## H2_ads + Cl_ads -> HCl_ads + H_ads on RhAl(110) (mixed Al/Rh-terminated)
harmonic transition-state theory on optB88-vdW//rev-vdW-DF2 results
remark: the same calculation in rev-vdW-DF2 missed its lab check on barriers
log10 of the site-normalized forward rate constant in s⁻¹ at unit coverages, 200 °C: 0.0
log10 of the site-normalized forward rate constant in s⁻¹ at unit coverages, 300 °C: 2.3
log10 of the site-normalized forward rate constant in s⁻¹ at unit coverages, 400 °C: 3.9
log10 of the backward rate constant in site⁻¹ s⁻¹ at 300 °C and unit coverages: 9.5

## otherwise chlorine-covered silicon (001)-(2×1) surface, reaction PH2C(CH3)3(g) → PHC(CH3)3* + H* (dissociative adsorption) at the two atoms of one dimer (bare Si and bare Si), 2.36 nm² cell
transition-state theory on r2SCAN+rVV10 results
remark: this method missed its lab check on barriers
log10 of the rate coefficient in s⁻¹ for crossing the barrier out of the adsorbed state at 400 °C: 7.0
log10 of the rate coefficient in s⁻¹ for crossing the barrier out of the adsorbed state at 600 °C: 8.4
log10 of the rate coefficient in s⁻¹ for crossing the barrier out of the adsorbed state at 800 °C: 9.3
log10 of the rate coefficient in s⁻¹ for crossing the barrier out of the adsorbed state at 1000 °C: 9.9

## bare (110)-oriented molybdenum surface, surface Mo atom (bonded to 10 Mo, and to Si of the adsorbate; 0.1 Å above the adsorbate-free surface's top heavy atom) beside reacted SiHCl3 (split into SiH (on Mo) and 3 × Cl (on Mo)), coverage 0.89 per nm²
RPBE ΔSCF on r2SCAN+rVV10 geometries results
remark: its lab check passed, but had no case like this; other products may be lower
binding energy E_b of the molybdenum 3d5/2 level with respect to the Fermi energy after calibration to one experimental line: 227.74 eV
Mo 3d5/2 core-level shift with respect to the substrate line: -0.16 eV

## cubic Al (Fm-3m, no. 225), pair of Ru atoms, each substituting for Al,, 108-site supercell, 4.03 Å apart, on lattice sites 3.99 Å apart, sharing 4 host neighbours
PBEsol on rescaled r2SCAN geometries results
remark: the same calculation in r2SCAN missed its lab check on indium's pairs in Cu and Ag; takes r2SCAN's k-mesh correction, which is too large for this functional; the interaction reaches far, so further shells and periodic images may matter; may not be converged with the k-mesh
binding energy (positive for attraction): 0.115 eV

## gas-phase dissociative ionization e⁻ + TiMe4 → TiMe3⁺ + CH3 + 2 e⁻
CCSD(T)//ωB97X-D3(BJ) results
remark: not checked against measurements
thermochemical threshold at 0 K: 9.69 eV

## amorphous TiO2, reaction Ti-O + NH3 → Ti-NH2 + H-O of one molecule with one Ti-O bond, at one 1.82 Å bond picked as typical, with the attacked Ti bonded to 5 O, and the leaving O to 2 Ti at an angle of 146° to the bond
r2SCAN+rVV10 results
remark: this method missed its lab check on reaction energies; a learned potential made the glass; other bonds change too; the search is unsure in glasses with a metal; the attacked bond doesn't fully break
reaction energy ΔE referenced to the isolated molecule and the bare glass, negative if favorable: 1.38 eV

## monoclinic HfZrO4 (Pc, no. 7), polar orthorhombic phase, Hf and Zr in alternate (001) planes, atom: O with 2 Hf at 2.13 to 2.25 Å and 2 Zr at 2.13 to 2.26 Å
r2SCAN ΔSCF results
remark: such values missed their lab check
O 1s core-level shift with respect to the site-averaged pristine bulk value: 0.23 eV

## first transition state of the Si-N bond-breaking wet-etch reaction between aqueous H2SO4 and Si(NHSiH3)3-NH2 (SiN_x cluster model), 3 further explicit waters, etchant at 1 mol/L, its parts already together, associative path; at this point: Si-O forms and H transfer
B3LYP-D4/C-PCM results
distance between the central Si and the leaving N: 1.960 Å
abs(ν_imag): 390 cm^-1
forming Si–O bond distance: 2.047 Å
∠(incoming group···central atom–leaving group): 174 °

## tetragonal MoSi2 (I4/mmm, no. 139)
PBEsol + defect scattering theory results
remark: not checked against measurements; this defect holds the excess only above a site fraction of about 3e-09 at 400 °C; only the initial slope, as a whole at.% may add far less; may not be converged with the cell's size; it's magnetic in only some functionals
ρ_0 per at.% excess Mo (dilute limit, Mo_Si antisites): 70.2 μΩ-cm

## gaseous Pb(OH)3, name: trihydroxolead
B2GP-PLYP-D3(BJ)//ωB97X-D3(BJ) results
remark: not checked against measurements
IP_vert: 9.47 eV
ionization energy (adiabatic): 8.71 eV
vertical electron affinity EA_v: 3.06 eV
adiabatic electron affinity E_ea: 3.73 eV
anion VDE: 4.13 eV

## gaseous GeH(CF3), name: hydrido(trifluoromethyl)germanium
ωB97M-V//ωB97X-D3(BJ) results
remark: not checked against measurements
IP_vert: 9.99 eV
ionization energy (adiabatic): 9.43 eV
vertical electron affinity EA_v: 1.54 eV
adiabatic electron affinity E_ea: 1.67 eV
anion VDE: 1.74 eV

## aqueous-phase ligand substitution [Fe(H2O)6]²⁺ + C6H4O2²⁻ → [Fe(C6H4O2)(H2O)4] + 2 H2O, ligand, in any protonation state: catecholate
ωB97M-V/SMD//B3LYP-D4 with no outer waters results
remark: this method missed its lab check; the method's mean absolute error on like measurements is 8.1 log units
log10 K_assoc at T = 25 °C: 24.1
ΔG° of reaction at 25 °C: -137.3 kJ/mol